DFT results

r²SCAN run on amorphous oxide with a metal composition of In:Ga:Zn = 3:1:1, O atom (bonded to 3 In and 1 Ga; to 2 In and 1 Ga without the defect; 3.31 Å from the defect) at an O vacancy holding two H (charge +2; as one H on metal and a hydroxyl; the missing O was bonded to 3 In and 1 Ga; nearest metals Ga at 1.7 Å, In at 2.3 Å, In at 2.6 Å, In at 2.9 Å and In at 3.3 Å) (remark: such values missed their lab check; a learned potential made the glass) finished: C_Q(¹⁷O) = 3.10 MHz, asymmetry parameter of the nuclear quadrupole interaction = 0.18
HSE06 on r2SCAN geometries run on amorphous oxide with a metal composition of In:Ga:Zn = 3:1:2, Zn atom (bonded to 4 O; 2.88 Å from the defect) at an O vacancy holding two H (charge +2; as one H on metal and a hydroxyl; the missing O was bonded to 2 In, 1 Ga and 1 Zn; nearest metals In at 2.0 Å, In at 2.2 Å, Ga at 2.2 Å, Zn at 2.9 Å and Ga at 3.4 Å) (remark: such values missed their lab check; a learned potential made the glass) finished: QCC C_Q for Zn-67 = -30.9 MHz
LAK on r2SCAN geometries run on amorphous In-Ga-Zn oxide (In:Ga:Zn = 4:2:3), In atom (bonded to 6 O; 3.27 Å from the defect) at interstitial H (charge -1; as a hydroxyl; nearest metals Zn at 2.5 Å, In at 2.7 Å, In at 2.7 Å, In at 2.9 Å and Ga at 3.1 Å) (remark: such values missed their lab check, which had only other elements; a learned potential made the glass; it may ionize in a larger cell; metals trap two of the electrons, and in HSE06 such forms are almost never as stable as charge +1) finished: ¹¹⁵In quadrupole coupling C_Q (eQV_zz/h) = -215 MHz
HSE06 (relaxed in HSE06) run on N-doped amorphous In-Ga-O (one N_O, In:Ga = 3:1), at an O site with original bond lengths of 1.93 and 1.93 Å (Ga–O) and 2.13 Å (In–O) (remark: a learned potential made the glass; not checked against measurements, and a related check on crystals missed; one site in one model) finished: V_O filling energy per ½N₂ (charge 0 vacant, -1 occupied, ε_F at the CBM, negative if energy is released) = 0.75 eV, V_O filling energy per ½N₂ (charge +2 vacant, -1 occupied, ε_F at the CBM, negative if energy is released) = 1.73 eV